Calculated properties

InAlGaP3 [Cm] was studied in GGA-PBE, where its enthalpy of formation equals -0.4 eV per atom. Co2Cu [P-3m1] was studied in PET-OMat-S (machine-learned potential), where its enthalpy of formation equals 0.1 eV per atom.